DFT results

r2SCAN+rVV10 run on AgScI4 (space group P2/m) finished: in-plane conduction-band effective mass = 0.87 m₀, electron DOS effective mass = 5.3 m₀, electron effective density of states (Nc) at 300 K = 3.1e+20 cm⁻³, energy offset of the second conduction band from the first = 0.59 eV, effective hole mass = 0.79 m₀, hole effective mass parallel to the layers = 0.58 m₀
DFT-r2SCAN run on NbCu2Zn (space group P4/mmm) finished: per-atom electron population of the occupied Nb(4d) states = 4.5, centroid of the occupied Nb 4d PDOS (EF = 0) = -2.19 eV, per-atom electron population of the occupied Cu(3d) states = 9.7, centroid of the occupied Cu 3d PDOS (EF = 0) = -3.36 eV, per-atom electron population of the occupied Zn(3d) states = 10, centroid of the occupied Zn 3d PDOS (EF = 0) = -7.67 eV
r2SCAN+rVV10 run on rhombohedral AuMgBa₂ (space group R3m) finished: log-log slope of magnetic moment versus volume = -0.43, bulk modulus of elasticity = 14.6 GPa
DFT-r2SCAN run on orthorhombic Sn₃CaSr₆N₂ (space group Cmmm) finished: bulk elastic modulus = 42 GPa